{"formula": "amorphous SiO2 with 2.1 OSiMe3 and 2.1 OH per nm²", "case": "etch step (*O)3Si(OSi(CH3)3) + HF(g) + HF(g) → (*O)2SiF(OSi(CH3)3) + *OH + HF(g) (HF breaking the Si-O back bond, with a second HF as the proton's relay), at the Si that starts bonded to O at 1.60, O at 1.60, O at 1.66 and O at 1.66 Å, whose 1.66 Å bond breaks, 1.45 nm² cell", "xc": "HSE06-D3(BJ)//r2SCAN+rVV10", "remark": "not checked against measurements; one patch of a glass that a learned potential made; one site of one small amorphous model; the reference surface relaxed to a lower form", "total adsorption energy of the two co-adsorbed reactants (negative for exothermic adsorption) [eV]": -0.91, "net energy change from isolated reactants to isolated products [eV]": -0.76, "overall reaction energy at the best site identified (reactants and products both separated) [eV]": -1.37, "E(adsorbed products) − E(separated reactants) [eV]": -1.27}
{"formula": "monoclinic ZrO2", "sg": "P21/c", "case": "Al on Zr's site next to Ge on Zr's site, charge 0, spin 1/2, about C1 symmetry, nucleus: Zr with 7 O at 2.03 to 2.29 Å, 2.21 Å from the atom with the most spin", "xc": "r2SCAN on HSE06 geometries", "remark": "a lower, rearranged state exists; the isotropic part lacks core polarization; in a test radical the isotropic part was over 25% off the all-electron value", "anisotropic component (A∥ − A_iso)/2 of the ⁹¹Zr hyperfine tensor [MHz]": -0.90}
{"formula": "amorphous In-Ga oxide (In:Ga = 2:1)", "case": "O atom (bonded to 3 In and 1 Ga; 3.67 Å from the defect) at an O vacancy (charge 0; the missing O was bonded to 1 In and 2 Ga; nearest metals In at 1.8 Å, Ga at 1.8 Å, Ga at 2.7 Å, Ga at 3.0 Å and In at 3.6 Å)", "xc": "LAK on r2SCAN geometries", "remark": "such values missed their lab check; a learned potential made the glass; the structure isn't a minimum in HSE06; it may ionize in a larger cell", "¹⁷O quadrupole coupling constant (C_Q) [MHz]": -2.33}
{"formula": "O-deficient site (V_O) with added N close to the a-HfO2/a-InGa3Zn2O8 interface", "case": "0.2 Å from interface 1 on the amorphous HfO2 side", "xc": "TASK", "remark": "one site in one model; the glass itself may hold the carrier; includes a wider rearrangement of the stack; the same calculation in HSE06 missed its lab check", "+4/+3 trap level above the valence band edge of amorphous InGa3Zn2O8 [eV]": 0.72}
{"formula": "GaAl3P4", "sg": "P-43m", "case": "Be replacing Al (Be_Al), chemically ordered alloy", "xc": "r2SCAN", "shortest Be–P bond length, q = -1 [Å]": 2.22, "displacement of Be from the lattice site in charge state -1 [Å]": 0.00}
{"formula": "HfZrO4 (hafnium zirconate)", "sg": "Pc", "case": "Ag replacing Hf (Ag_Hf), polar orthorhombic phase, Hf and Zr in alternate (001) planes, charge -1, atom: Ag with 6 O at 2.02 to 2.58 Å, part of the defect", "xc": "r2SCAN ΔSCF", "remark": "such values missed their lab check, which had only other elements", "Ag 3d initial-state CLS vs. Ag_Hf (q = -3) [eV]": 5.31}
{"formula": "polar Pca2₁ phase of HfO2 with 6.25 cat.% Y and compensating vacancies on 1.56% of O sites", "case": "(111) thin film, in-plane biaxial strain +1%, one Hf30Y2O63 quasirandom supercell, homogeneous ferroelectric switching along the Pbcm path in which O²⁻ penetrates the cation planes", "xc": "r2SCAN+rVV10", "remark": "this method missed its lab check; real films switch at far lower fields", "intrinsic Ec from the steepest slope of the path (forward) [MV/cm]": 19.8, "intrinsic coercive field from the maximum slope of the switching path, backward [MV/cm]": 18.7}
{"formula": "clean RuO2(110) surface", "case": "ordered monolayer of the amine C4H11N (R-NH2 → RNH2*, R = butyl), coverage 5.1 molecules nm⁻², 2 per surface cell", "xc": "r2SCAN+rVV10 on rev-vdW-DF2 geometries", "remark": "not checked against measurements; r2SCAN+rVV10's magnetism here may be an artefact", "bare-surface work function Φ0 [eV]": 5.61}